| Crystal | Symmetry | Method | Result |
|---|---|---|---|
| Y2Mn3Sb3O14 | C2/m | r2SCAN+U | Sb–O nearest-neighbor distance 1.92 Å; Mn–O nearest-neighbor distance 1.94 Å; Y–O nearest-neighbor distance 2.26 Å |
| TmMn2Ge2 (thulium manganese germanide) | I4/mmm | DFT-r2SCAN | average QTAIM atomic volume of Tm 16.3 Å^3; average QTAIM atomic volume of Mn 13.8 Å^3; average QTAIM atomic volume of Ge 22.1 Å^3 |